First-principles data

We ran optB88-vdW on Ba2ScBiPb2O9 in Cmmm and found that its conduction-band effective mass is 0.46 m_e.